Q: What does vdW-DF2 give for Nb2PdSi2(100) (space group No. 127) (d_slab = 19.1 Å)?
A: The work function is 4.12 eV.

Task: estimate the hybrid DFT (HSE06) result for Ca2SnS4(100) (space group No. 55) (d_slab = 17.6 Å).
Answer: theoretical smallest direct gap 1.702 eV